bare W(110) versus amorphous Si3N4 with 4.3 NH2 and 4.3 NH per nm², initial uptake of triethylaluminium after the inhibitor (dimethylamino)trimethylsilane (100 Pa; a full layer wherever it stays), precursor gas at 10 Pa
functional: transition-state theory on r2SCAN+rVV10 (no better than guessing on published processes)
remark: this method missed its lab check on sticking probabilities; first steps on ideal surfaces, not a film's selectivity; one patch of a glass that a learned potential made; the limits are for a further step that takes 1 s or no time; the slab has a lower form; this approach missed its lab check on selectivity; uptake on W(110) is rough
lower bound on the base-10 logarithm of the uptake rate on W(110) relative to Si3N4 at 350 °C: -7.3
maximum log10 ratio of uptake rates, W(110) over Si3N4, at 350 °C (upper bound): -5.2